First-principles data

| compound | system | theory | result |
|---|---|---|---|
| second transition state in the aqueous cleavage of the Ge-H bond of Ge(GeH3)2(SiH3)-H (a cluster model of SiGe) by OH⁻ | 3 further explicit waters, etchant at 1 mol/L, direct path with no adduct; at this point: H transfer | ωB97M-V/SMD//B3LYP-D4 | intrinsic atomic orbital partial charge on the central germanium atom 0.41 e; IAO charge on the leaving H -0.46 e |
| the fourth transition state in the aqueous cleavage of the Ge-Ge bond of GeHF2-GeH3 (a cluster model of germanium) by HF2⁻ | 3 further explicit waters, etchant at 1 mol/L, associative path; at this point: 2 H transfers | ωB97M-V/SMD//B3LYP-D4 | intrinsic atomic orbital partial charge on the central germanium atom 1.64 e; IAO charge on the leaving Ge -0.31 e |
| second transition state in the aqueous cleavage of the Ge-Si bond of GeH2(SiH3)-SiH3 (a cluster model of SiGe) by OH⁻ with N(CH3)4⁺ | 3 further explicit waters, etchant at 1 mol/L, its parts already together, direct path with no adduct; at this point: H transfer | ωB97M-V/SMD//B3LYP-D4 | intrinsic atomic orbital partial charge on the central germanium atom 0.62 e; IAO charge on the leaving Si 0.02 e |
| second transition state in the aqueous cleavage of the Ge-Ge bond of Ge(GeH3)2(OH)-GeH3 (a cluster model of germanium) by HF2⁻ | 3 further explicit waters, etchant at 1 mol/L, direct path with no adduct; at this point: 3 H transfers | ωB97M-V/SMD//B3LYP-D4 | intrinsic atomic orbital partial charge on the central germanium atom 0.93 e; IAO charge on the leaving Ge -0.08 e |
| third transition state in the aqueous cleavage of the Ge-Ge bond of Ge(GeH3)(OH)2-GeH3 (a cluster model of germanium) by H2F3⁻ | 3 further explicit waters, etchant at 1 mol/L, associative path; at this point: 2 H transfers | ωB97M-V/SMD//B3LYP-D4 | intrinsic atomic orbital partial charge on the central germanium atom 1.38 e; IAO charge on the leaving Ge -0.15 e |
| the second transition state in the aqueous cleavage of the Ge-Si bond of GeH2(SiH3)-SiH3 (a cluster model of SiGe) by HO2⁻ (keeping its O-O bond) | 3 further explicit waters, etchant at 1 mol/L, direct path with no adduct; at this point: H transfer | ωB97M-V/SMD//B3LYP-D4 | intrinsic atomic orbital partial charge on the central germanium atom 0.65 e; IAO charge on the leaving Si -0.02 e |
| 2nd intermediate of Ge-Si scission in SiGe wet etching (etchant HF, water solvent, cluster model GeH(OH)₂-SiH₃) | 3 further explicit waters, etchant at 1 mol/L, associative path; at this point: with the bond broken and a new group on the center | ωB97M-V/SMD//B3LYP-D4 | intrinsic atomic orbital partial charge on the central germanium atom 1.57 e; IAO charge on the leaving Si -0.19 e; Ge-F Wiberg bond order (new bond) 0.61 |
| third transition state in the aqueous cleavage of the Ge-Sn bond of GeF3-SnH3 (a cluster model of GeSn) by water | 3 further explicit waters, in pure water, associative path; at this point: H transfer | ωB97M-V/SMD//B3LYP-D4 | intrinsic atomic orbital partial charge on the central germanium atom 1.89 e; IAO charge on the leaving Sn -0.01 e |
| second activated complex formed when an aqueous OH⁻ ion cleaves the germanium–silicon bond of the SiGe model compound Ge(SiH₃)₃-SiH₃ | 3 further explicit waters, etchant at 1 mol/L, direct path with no adduct; at this point: H transfer | ωB97M-V/SMD//B3LYP-D4 | intrinsic atomic orbital partial charge on the central germanium atom 0.30 e; IAO charge on the leaving Si 0.03 e |
| the second intermediate in the aqueous cleavage of the Ge-Ge bond of GeH(OH)2-GeH3 (a cluster model of germanium) by HF | 3 further explicit waters, etchant at 1 mol/L, associative path; at this point: with the bond broken and a new group on the center | ωB97M-V/SMD//B3LYP-D4 | intrinsic atomic orbital partial charge on the central germanium atom 1.57 e; IAO charge on the leaving Ge -0.32 e; Ge-F Wiberg bond order (new bond) 0.61 |
| third transition state in the aqueous cleavage of the Ge-Si bond of Ge(SiH3)(OH)2-SiH3 (a cluster model of SiGe) by F⁻ | 4 further explicit waters, etchant at 1 mol/L, associative path; at this point: 2 H transfers | ωB97M-V/SMD//B3LYP-D4 | intrinsic atomic orbital partial charge on the central germanium atom 1.36 e; IAO charge on the leaving Si 0.02 e |
| the third transition state in the aqueous oxidation of the Ge-Si bond of Ge(SiH3)(OH)2-SiH3 (a cluster model of SiGe) by HO2⁻ | 1 further explicit water, etchant at 1 mol/L, multistep oxidation; at this point: Ge-O forms and O-O breaks | ωB97M-V/SMD//B3LYP-D4 | intrinsic atomic orbital partial charge on the central germanium atom 0.40 e; IAO charge on the leaving Si 1.02 e; Ge-O Wiberg bond order (forming bond) 0.12 |